Computed values

HSE06 predicts that the (Ga_Zn–Zn_Ga) defect complex in InGaZnO4 [P2/m, monoclinic] (Ga and Zn ordered in rows, charge +1, spin 1/2, about C1 symmetry, nucleus: Ga with 5 O at 1.88 to 2.01 Å, 1.95 Å from the atom with the most spin) has a CQ(⁶⁹Ga) of 23.3 MHz, an asymmetry parameter η of 0.06, a Voronoi spin population of the atom of -0.011 electrons, a net s-electron spin within the atom's projector augmented-wave sphere of -0.004 electrons, a p-orbital spin population in the atom's PAW sphere of -0.009 electrons and a d-projected spin magnetization within the atom's PAW sphere of -0.002 electrons.